First-principles data

At the HSE06 level, NiCa$_{2}$Te$_{4}$O$_{10}$Cl$_{2}$ (P-1) shows a calculated least direct gap of 4.54 eV and a calculated band gap with spin-orbit coupling of 4.37 eV.
According to r2SCAN, K2ZrNb6Cl18 (R-3) has an electrons per atom (filled shells, Cl 3p) of 5.4 and a band centre from the valence band top (filled shells, Cl 3p) of -5.56 eV.
At the r2SCAN level, RhHgTlF$_{6}$ (P312) shows an electrons per atom (filled shells, Tl 6s) of 1.9, a band centre from the valence band top (filled shells, Tl 6s) of -2.66 eV, an electrons per atom (filled shells, Tl 6p) of 0.3, a band centre from the valence band top (filled shells, Tl 6p) of -4.48 eV, an electrons per atom (filled shells, Hg 5d) of 9.9 and a band centre from the valence band top (filled shells, Hg 5d) of -5.46 eV.
According to r2SCAN, YSc4Zr (Amm2) has a states at the Fermi level of 1.16 per eV per atom.
At the r²SCAN+U level, Cs2UOCl5 (I4mm) shows an energy above hull of 27 meV/atom and a density of 3.91 g/cm³.
At the r²SCAN+rVV10 level, Tl2TeI2Br4 (I4/m) shows a volume of 34.6 Å³/atom.
At the r2SCAN level, Sc$_{2}$SrO$_{4}$ (C2/c) shows a bulk modulus of 135 GPa.
According to r2SCAN, SnAu$_{3}$Mg$_{2}$La$_{3}$ (Amm2) has a nearest neighbours (Mg–Au) of 2.79 Å, a nearest neighbours (Au–Sn) of 3.02 Å and a nearest neighbours (La–Au) of 3.12 Å.
At the r2SCAN level, RhPd6Cu (P4/mmm) shows an interband ε2 (3 eV) of 10 and an interband ε2 (5 eV) of 5.1.
According to r2SCAN, Rh2In (Pnma) has an interband ε2 (0.5 eV) of 91, an interband ε2 (0.75 eV) of 61, an interband ε2 (1 eV) of 58, an interband ε2 (1.25 eV) of 52, an interband ε2 (1.5 eV) of 41 and an interband ε2 (2 eV) of 21.
According to r2SCAN, ordered SnAs$_{0.8}$P$_{0.2}$ (I4/mmm) has a states at the Fermi level per eV per atom of its element (Sn 5s) of 0.13, a states at the Fermi level per eV per atom of its element (Sn 5p) of 0.20, a states at the Fermi level per eV per atom of its element (As 4s) of 0.025, a states at the Fermi level per eV per atom of its element (As 4p) of 0.25 and a states at the Fermi level per eV per atom of its element (P 3p) of 0.27.
According to r2SCAN, NaHgF4 (C2/m) has a hole mass (along a) of 5.9 m_e and a hole mass (along b) of 41 m_e.